Computed values

With r2SCAN, we obtain for interstitial I diffusion in TiSi2 (Cmcm) (kick-out configuration with I in place of Si at the energy minimum, taken at the highest saddle for 3D migration, with 2 Ti and 5 Si around I and host Si away from the lattice positions) a vibrational quantum of I for the lower of two modes orthogonal to the reaction coordinate (rigid host) of 22 meV and an upper local-mode energy ħω_⊥ of iodine transverse to the path (frozen host) of 32 meV.